DFT results

Within Boltzmann equation in r2SCAN, Bi6TeO12 (space group P-1) is found to have a coherence fraction κ_C/(κ_P + κ_C) at room temperature from r2SCAN BTE calculations of 27.92 %, a ratio of κ_L in the most conductive direction to that in the least conductive at room temperature (Boltzmann transport, r²SCAN) of 1.36, a minimum over directions of the lattice thermal conductivity κ_l at room temperature from r2SCAN Boltzmann transport of 1.08 W/mK, an average phonon linewidth-to-frequency ratio at room temperature from the Boltzmann transport equation with r2SCAN of 4.00 % and an orientation-averaged phonon thermal conductivity at room temperature from r²SCAN Boltzmann transport calculations of 1.26 W/mK. Within r2SCAN meta-GGA, V9CON7 (space group No. 187) is found to have a net spin moment of 0.0 Bohr magnetons per atom. LiMgGa2AlTe4 (space group P21/c) was studied in r2SCAN+rVV10, where its cell volume per atom equals 30 Å³/atom. YAgTe2 (space group No. 113) (temperature: 600, bands: hse06, carriers: holes, doping: 19) was studied in phonons at Γ and the response to a field (r2SCAN+rVV10), where its static permittivity entered in the AMSET transport calculation equals 17.3 and its effective energy of the polar optical phonons equals 21 meV. Lu2Th3Sn3B (space group P63/mcm) was studied in r2SCAN meta-GGA, where its cell volume per atom equals 27 Å³/atom. CuBe2 (space group No. 139) was studied in r2SCAN meta-GGA, where its mass per unit volume equals 5.02 g/cm^3, its formation energy ΔE_cp relative to the most competing phases equals 66 meV per atom, its energy of cohesion equals 3.91 eV atom⁻¹ and its Fermi-level density of states equals 0.17 per eV per atom. Within AMSET (on HSE06's bands), RbCuSe (space group P63/mmc) (wavelength: 980, thickness: 1500, diameter: 20, bias: 2, gap: HSE06, bands: hse06) is found to have an electron mobility (μ_e) in the PD of 165.5 cm2/V·s and a μ_p in the photodiode of 40.1 cm2/V·s. V2W2O11 (space group No. 2) was studied in r2SCAN meta-GGA, where its calculated energy band gap equals 1.5 eV. Within r2SCAN meta-GGA, Hf2Al5Si (space group P-4m2) is found to have a ρλ product of 28.3 10⁻¹⁶ Ω m², a product of bulk resistivity and mean free path along the most favourable axis of 24.7 10⁻¹⁶ Ω m², a worst-axis ρλ product of 40.1 10⁻¹⁶ Ω m² and a current spin polarisation (positive for majority spin) of 0.00 %. Within r2SCAN+rVV10, GeS2 (space group No. 26) is found to have a mass per unit volume of 3.29 g/cm^3 and an energy of cohesion of 3.77 eV atom⁻¹. In experiments on GeS2 (phase not stated), the density is 3.01 g/cm³ and the cohesive energy is 3.63 eV per atom (heats of formation). Within r2SCAN+U, Na3Li2Cu3Ti4O12 (space group No. 2) is found to have a high-frequency dielectric constant of 4.95, a lowest optical phonon frequency at Γ of 72 1/cm, a top of the phonon spectrum at Γ with the LO–TO correction applied of 775 1/cm, an ω_min of the polar optical modes of 142 1/cm and a birefringence Δn at zero frequency of 2.45. Within r2SCAN meta-GGA, Ag4SO4 (space group No. 121) is found to have a mass per unit volume of 6.31 g/cm^3, a formation energy ΔE_cp relative to the most competing phases of 79 meV per atom and an energy of cohesion of 3.59 eV atom⁻¹. Within r2SCAN meta-GGA, the (107) surface of Cs3LiZnSe2I2 (space group I-4m2) is found to have a surface energy σ of 0.2 J m-2. Within r2SCAN+rVV10, CuGaSiP2S (space group No. 144) is found to have an enthalpy of formation of -0.5 eV atom⁻¹. Within DFT (PBEsol), SrNi2As (space group No. 166) is found to have a cell volume per atom of 18 Å³/atom. Within HSE06 hybrid DFT, BeBPS (space group R3m) is found to have an enthalpy of formation of -0.7 eV atom⁻¹.